Computed values

We ran DFT (PBEsol) on a (001) slab of orthorhombic nickel monoboride (NiB) [Cmcm] (film 7.4 angstroms in thickness) and found that its average nearest-neighbor distance is 1.926 Å, its geometric slab thickness excluding atomic radii is 5.847 Å and its minimum interatomic distance is 1.784 Å.
We ran DFT (r2SCAN) on orthorhombic In3GaAlP5 [Imm2] and found that its lattice parameter along the a axis is 4.041 Å, its lattice constant b is 4.041 Å and its c-axis lattice parameter is 28.71 Å.
When monoclinic Bi4Sb2Se3Te6 [Cm] is calculated with PET-OMAD-S+D3(BJ) (machine-learned potential), the enthalpy of formation is -0.24 eV/atom.
We ran DFT (PBE) on tetragonal FeCo2Ni [P4/mmm] (remark: doubtful: it includes the strain energy of another functional's geometry) and found that its enthalpy of formation is -0.02 eV/atom.